First-principles data

- C dangling bond back-bonded to three Si atoms near the interface of SiO2 on the polar faces of 4H-SiC (model 4), 0.8 Å into the 4H-SiC from interface 2, the C face, (000-1), of 4H-SiC against SiO2, total charge 0, reaction: C• + H2 → C-H + H: RPBE (remark: one path at one site in one model; the same calculation in HSE06 missed its lab check) forward reaction barrier 0.09 eV
- a Si dangling bond (backed by two Si and one O) near the interface of HfSiO4 on Si(001), 0.7 Å into the Si from interface 1, the upper (001) face of Si against HfSiO4, total charge 0, reaction: Si• + H2 → Si-H + H: HISS (remark: one path at one site in one model; the released atom ends up bonded, not free; the same calculation in HSE06 missed its lab check) forward reaction barrier 0.85 eV
- O_3≡Si• defect near the SiO2/Si(001) interface (model 2), 2.6 Å into the amorphous SiO2 from interface 1, total charge 0, reaction: Si• + H2 → Si-H + H: LC-ωPBE (remark: one path at one site in one model; the reactants have a lower arrangement; the same calculation in HSE06 missed its lab check) forward reaction barrier 0.49 eV
- a regular O atom near the interface of amorphous SiO2 on amorphous InGaZnO4, 6.4 Å into the amorphous InGaZnO4 from interface 1, total charge +1, reaction: O-H → H on another O, sought towards the channel's middle: HISS (remark: one path at one site in one model; the start is hardly a minimum; not checked against measurements) forward reaction barrier 0.03 eV, reaction energy, ΔE -0.35 eV